1. adsorbate-free Rh(111), surface Rh atom (bonded to 9 Rh, and to C of the adsorbate; 0.1 Å above the adsorbate-free surface's top heavy atom; one of 4 alike) beside the adsorbed product of the step CoCp(CO)2 → Co(C5H5)(CO)* + CO*, adsorption density 1.01 nm⁻²: r²SCAN ΔSCF on r²SCAN+rVV10 geometries (remark: its lab check passed, but had no case like this; the product may have lower forms) core-level Rh 3d5/2 binding energy (from the Fermi level, calibrated to one measured line) 306.91 eV, core-level Rh 3d5/2 binding-energy shift (relative to the substrate's own line) -0.31 eV, initial-state part of the Rh 3d5/2 shift (relative to the substrate's own line) -0.44 eV, final-state (screening) part of the Rh 3d5/2 shift (relative to the substrate's own line) 0.13 eV